First-principles data

crystal  symmetry  system  method  mean nearest-neighbour (NN) spacing [Å]  average S-site bond length (first coordination sphere) [Å]
GeSb2S4  I-4m2  on the lattice of GeSb2Se4  GGA-PBEsol  2.747  2.801